gas-phase reaction InH2(OH) → InH(OH) + H; ωB97M(2)//PBE0-D3(BJ) (remark: not checked against measurements); bond dissociation enthalpy (BDE) at 298 K: 291.4 kJ mol⁻¹
am-InGaZnO₄, O atom (bonded to 2 Ga and 1 Zn; 3.32 Å from the defect) at interstitial H (charge +1; as a hydroxyl; nearest metals Zn at 2.3 Å, In at 2.5 Å, Zn at 2.6 Å, Ga at 2.6 Å and Zn at 2.8 Å); r2SCAN (remark: such values missed their lab check; a learned potential made the glass); ¹⁷O quadrupole coupling C_Q (eQV_zz/h): 5.46 MHz; η_Q: 0.40
Al substituting for Cu at the metastable form of the coincidence interface of Al-terminated θ-CuAl2(001) with Ta-terminated WC-type TaN(0001), Cu replaced by an antisite 3.6 Å from the interface, coverage one antisite per 1.08 nm², 3 and 15 surface cells matched, relative rotation 15°, TaN strained 0.1% and -3.7%; r2SCAN (remark: not checked against measurements; an idealized interface, with no sites tried inside the TaN; the clean interface may be only metastable; the antisite atom relaxes over 1 Å off that site); segregation energy relative to a substitutional site in bulk CuAl₂ (negative = favorable segregation): 0.04 eV
2-electron reduction of aqueous [As(HPO₄)(OH)₄]⁻ to [As(HPO₄)(OH)₂]⁻ with uptake of 2 H⁺ and loss of 2 H₂O, ligand, in any protonation state: phosphate; ωB97M-V/SMD//B3LYP-D4 with no outer waters (remark: this method missed its lab check; the method's mean absolute error on like measurements is 0.49 V); standard redox potential (vs. SHE): 0.70 V
alpha-Al2O3 (space group R-3c), interstitial H, in its lowest form at each charge; r2SCAN (remark: not checked against measurements); lowest diagonal component of the elastic dipole tensor in its principal axes, for charge state -1 and a Fermi level at the valence band edge (positive if it swells the crystal): -6.5 eV; median eigenvalue of P_ij for q = -1 and E_F = E_v (positive = lattice expansion): 16.6 eV; P_max(q = -1, E_F = E_VBM), largest eigenvalue of the elastic dipole tensor (positive = expansion): 16.6 eV
neutral Si atom interacting with a neutral V atom in vacuum, lowest-energy spin-unrestricted solution found; scalar-relativistic r²SCAN; ⟨S²⟩ at 1.6 Å: 3.82; ⟨S²⟩ at 1.8 Å: 3.98; ⟨S²⟩ at 2 Å: 4.41
Sr-substituted rocksalt MgO (4 Sr_Mg per 16-f.u. cell), one SQS supercell, lattice and ions fully relaxed; PBEsol (remark: not checked against measurements); energy relative to 0.75 rock-salt MgO + 0.25 rock-salt SrO: 368.4 meV per formula unit
bare Rh(111) slab, N atom (in H3NSi3; bonded to 3 Si, and to Rh of the surface) of reacted trisilylamine (split into H3NSi3 (on Rh) and 6 × H (on Rh)), surface coverage 1.01 nm⁻²; r²SCAN ΔSCF on r²SCAN+rVV10 geometries (remark: not checked against measurements; other products may be lower); N 1s chemical shift from nitrogen bonded to 3 Si in the free SiH₃(NSi₂H₆) molecule, vacuum-referenced by adding the adsorbate-free surface's work function: -1.70 eV; initial-state N 1s CLS vs N bonded to 3 Si in SiH₃(NSi₂H₆)(g), after adding Φ of the adsorbate-free surface: 1.55 eV; core-hole screening part of ΔE_B(N 1s) relative to N coordinated by 3 Si in SiH₃(NSi₂H₆)(g), with the adsorbate-free work function Φ added: -3.25 eV
gas-phase dissociative ionization e⁻ + TiCl2(NEtMe) → TiCl2 + NEtMe⁺ (rearranged) + 2 e⁻; r²SCAN-D4//ωB97X-D3(BJ) (remark: not checked against measurements); thermodynamic energy threshold E_thr at 0 K: 8.83 eV
COS on clean Co(0001), coverage 1.19 per nm², reacted: split into CO (on Co) and S (on Co), 1 S-C bond opened; r²SCAN+rVV10 (remark: this method missed its lab check; other products may be lower); reactive adsorption energy from the gas (negative if exothermic): -3.34 eV
the aqueous cleavage of the Si-O bond of Si(CH3)3-OSiH3 (a cluster model of a low-k organosilicate) by water (helped by ethylenediamine), 3 further explicit waters, etchant at 1 mol/L, associative path; r²SCAN-D4/SMD//B3LYP-D4 (remark: this method missed its lab check; the change with temperature is unreliable); log10 of the Eyring rate constant per bond (s⁻¹) at 80 °C and 1 M etchant: -1.3
surface reaction Ru(CH₂C(CH)CH₂)_ads → Ru_ads + CH₂C(CH)CH₂_ads on Ru(101̄5); optB88-vdW//rev-vdW-DF2 (remark: the same calculation in rev-vdW-DF2 missed its lab check; the barrier may be too low, as DFT didn't follow the whole path); activation energy (E_a) relative to the adsorbed reactant state: 0.61 eV
diamond cubic Si (space group Fd-3m), Al on Si's site next to N on Si's site, charge -1, spin 1/2, about Cs symmetry, nucleus: Al with 1 N at 1.95 Å and 3 Si at 2.45 to 2.50 Å, part of the defect, 3.67 Å from the atom with the most spin; PBEsol on HSE06 geometries; ²⁷Al quadrupolar coupling constant: -2.99 MHz; net unpaired spin inside the atomic Voronoi polyhedron: 0.016 electrons
Y–Si co-doped polar o-phase ZrO₂ (Pca2_1) with Y on 6.25% and Si on 3.12% of cation sites, compensated by vacancies on 1.56% of O sites, unstressed, one Zr₂₉Y₂SiO₆₃ SQS, uniform polarization inversion, polar → tetragonal → reversed polar; r²SCAN+rVV10 (remark: this method missed its lab check; real films switch at far lower fields); forward-switching intrinsic E_c, from the steepest gradient of the energy–polarization path: 13.8 MV/cm; intrinsic coercive field for backward switching, from the steepest slope of the energy path: 11.0 MV/cm
amorphous SiO2 with 4.1 Si-CH3 per nm², etch step (*O)3Si(CH3) + H2O(g) → (*O)3Si(OH) + CH4(g) (H2O replacing CH3), at the Si that starts bonded to O at 1.62, O at 1.64, O at 1.67 and C at 1.85 Å, whose 1.85 Å bond breaks, 1.45 nm² cell; transition-state theory on HSE06-D3(BJ)//r²SCAN+rVV10 with a CCSD(T) cluster correction (remark: r2SCAN+rVV10 missed its lab check on barriers; may include the release of crowding strain; one patch of a glass that a learned potential made; one site of one small amorphous model); log₁₀[r(1 Torr, 25 °C)/s⁻¹] for reaction from the gas phase (r per free site): -31.3; log₁₀[r(1 Torr, 250 °C)/s⁻¹] for reaction from the gas phase (r per free site): -17.1; log₁₀[r(1 Torr, 600 °C)/s⁻¹] for reaction from the gas phase (r per free site): -9.3; log base 10 of the per-second reaction rate constant of the adsorbed species at 25 °C: -26.7; log base 10 of the per-second reaction rate constant of the adsorbed species at 250 °C: -10.6; log base 10 of the per-second reaction rate constant of the adsorbed species at 600 °C: -2.1
am-In₂O₃, In atom (bonded to 6 O; 3.75 Å from the defect) at an O vacancy (charge 0; the missing O was bonded to 3 In; nearest metals In at 1.5 Å, In at 2.0 Å, In at 2.3 Å, In at 3.4 Å and In at 3.6 Å); HSE06 on r²SCAN geometries (remark: such values missed their lab check, which had only other elements; a learned potential made the glass; it may ionize in a larger cell); ¹¹⁵In C_Q: 340 MHz